Computed values

When Ca1 Cu1 Ni1 Si2 (space group I-4m2) is calculated with r2SCAN meta-GGA, the lattice constant a is 4.010 Å, the c-axis length is 9.674 Å, the ρ is 4.663 g cm⁻³ and the ⟨dNN⟩ is 2.487 Å.